First-principles data

We ran transition-state theory on optB88-vdW//r²SCAN+rVV10 on the reaction MoO2Cl2 → MoO2Cl* + Cl* at a full inhibitor layer of butylphosphonic acid (bound by BuPO3H2 → PC4H10O3* + ½ H2; 5.7 per nm²) on bare (0001) face of ruthenium (1.57 nm² cell, gas at 10 Pa) (remark: not checked against measurements; an inhibitor lifts off the surface, over an unknown barrier; includes a rearrangement of the surface; the adsorbed precursor is ionized, so this holds only at about one per cell; the inhibitors move aside, over an unknown barrier; the reference layer relaxed to a lower form; the top may be a constrained point on the way into the layer; with estimated vibrations) and found that its Arrhenius parameter E_a for the rate constant from the adsorbed state at 400 °C is 0.81 eV, its log10[k(400 °C)/s⁻¹] for the adsorbed precursor state reacting is 6.2 and its log10 of the forward turnover frequency in s⁻¹ at 400 °C, neglecting the reverse reaction is 0.5. We ran transition-state theory on rev-vdW-DF2//r²SCAN+rVV10 on the reaction N-H* + Hf(NMe2)4 → N-Hf(NMe2)3* + HNMe2 (Hf(NMe2)4 = tetrakis(dimethylamido)hafnium) at a full inhibitor layer of acetic acid (bound by AcOH + NH2* → C2H3O2* + NH3; 4.3 per nm²) on NH2/NH-terminated amorphous Si3N4 (4.3 NH2/nm², 4.3 NH/nm²) (1.16 nm² cell, gas at 10 Pa) (remark: not checked against measurements; its edge-sharing tetrahedra may be unusually reactive; one patch of a glass that a learned potential made; the slab has a lower form; with estimated vibrations) and found that its Arrhenius parameter E_a for the rate constant from the adsorbed state at 250 °C is 1.47 eV, its log10[k(250 °C)/s⁻¹] for the adsorbed precursor state reacting is -5.0, its log10 of the back-reaction rate constant in s⁻¹ at 250 °C is 9.9 and its log10 of the reactive sticking probability at 250 °C is -18.5. When the reaction [C5H7O2]* + HfCl4 → Cl* + [C5H7O2]HfCl3* at a full inhibitor layer of acetylacetone (enol) (bound by Hacac + OH* → C5H7O2* + H2O; 3.3 per nm²) on a-HfO2 slab with 6.7 surface OH per nm² (1.19 nm² cell, gas at 10 Pa) is calculated with transition-state theory on HSE06-D3(BJ)//r²SCAN+rVV10 (remark: not checked against measurements; from a constrained structure, not a true saddle; one patch of a glass that a learned potential made; the top may be a constrained point on the way into the layer; with estimated vibrations), the Arrhenius parameter E_a for the rate constant from the adsorbed state at 250 °C is 0.15 eV, the log10[k(250 °C)/s⁻¹] for the adsorbed precursor state reacting is 12.1 and the log10 of the forward turnover frequency in s⁻¹ at 250 °C, neglecting the reverse reaction is 3.6. We ran transition-state theory on rev-vdW-DF2//r²SCAN+rVV10 on the reaction triazole → C2H2N3* + H* (by N-H scission, with the H going to the surface's N; triazole = 1,2,4-triazole) on bare TiN(100) slab (1.16 nm² cell, gas at 10 Pa) (remark: this method missed its lab check on sticking probabilities) and found that its Arrhenius parameter E_a for the rate constant from the adsorbed state at 250 °C is 0.17 eV, its log10[k(250 °C)/s⁻¹] for the adsorbed precursor state reacting is 11.3, its log10 of the back-reaction rate constant in s⁻¹ at 250 °C is 10.2 and its log10 of the forward turnover frequency in s⁻¹ at 250 °C, neglecting the reverse reaction is 4.4. We ran transition-state theory on r²SCAN+rVV10 on the reaction O-H* + Ru(acac)2(CO)2 → O-Ru(acac)(CO)2* + Hacac (Ru(acac)2(CO)2 = bis(acetylacetonato)dicarbonylruthenium) on amorphous SiO2 with 4.1 OH per nm² (1.45 nm² cell, gas at 10 Pa) (remark: this method missed its lab check on sticking probabilities; an approximate top, which may be no true saddle; crowded by its periodic images; one patch of a glass that a learned potential made; the saddle may be that of another motion; the slab has a lower form) and found that its Arrhenius parameter E_a for the rate constant from the adsorbed state at 250 °C is 1.07 eV, its log10 of the first-order pre-exponential factor for reaction of the adsorbed species in s⁻¹ at 250 °C is 12.5, its log10[k(250 °C)/s⁻¹] for the adsorbed precursor state reacting is 2.2, its log10 of the back-reaction rate constant in s⁻¹ at 250 °C is 6.6 and its log10 of the forward turnover frequency in s⁻¹ at 250 °C, neglecting the reverse reaction is -2.2. We ran transition-state theory on optB88-vdW//r²SCAN+rVV10 on the reaction [C2H3O2]* + HfCp2Me2 → Me* + [C2H3O2]Hf(C5H5)2Me* (HfCp2Me2 = bis(cyclopentadienyl)dimethylhafnium) at a full inhibitor layer of acetic acid (bound by AcOH → C2H3O2* + ½ H2; 7.4 per nm²), less one molecule per cell, on bare (110) face of tungsten (1.48 nm² cell, gas at 10 Pa) (remark: not checked against measurements; from a constrained structure, not a true saddle; with estimated vibrations) and found that its Arrhenius parameter E_a for the rate constant from the adsorbed state at 250 °C is 3.80 eV, its log10[k(250 °C)/s⁻¹] for the adsorbed precursor state reacting is -26.6 and its log10 of the reactive sticking probability at 250 °C is -39.6. When the reaction O-H* + Hf(NMe2)4 → O-Hf(NMe2)3* + HNMe2 (Hf(NMe2)4 = tetrakis(dimethylamido)hafnium) at a full inhibitor layer of acetic acid (bound by AcOH + OH* → C2H3O2* + H2O; 5.4 per nm²) on a-Al2O3 slab with 7.2 surface OH per nm² (1.11 nm² cell, gas at 10 Pa) is calculated with transition-state theory on ωB97M-V//r²SCAN+rVV10 (remark: not checked against measurements; one patch of a glass that a learned potential made; the reference layer relaxed to a lower form; the slab has a lower form; with estimated vibrations), the Arrhenius parameter E_a for the rate constant from the adsorbed state at 250 °C is 2.19 eV, the log10[k(250 °C)/s⁻¹] for the adsorbed precursor state reacting is -8.0 and the log10 of the reactive sticking probability at 250 °C is -20.4. When the reaction Mo(cht)(CO)3 → Mo(cht)(CO)2* + CO* (Mo(cht)(CO)3 = tricarbonyl(cycloheptatriene)molybdenum) at a full inhibitor layer of aniline (bound by aniline → C6H6N* + ½ H2; 2.6 per nm²) on bare (110) face of molybdenum (1.54 nm² cell, gas at 10 Pa) is calculated with transition-state theory on rev-vdW-DF2//r²SCAN+rVV10 (remark: not checked against measurements; a higher saddle may lie on the way; from a constrained structure, not a true saddle; its electronic state is in doubt; with estimated vibrations), the Arrhenius parameter E_a for the rate constant from the adsorbed state at 250 °C is 1.86 eV and the log10[k(250 °C)/s⁻¹] for the adsorbed precursor state reacting is -8.2.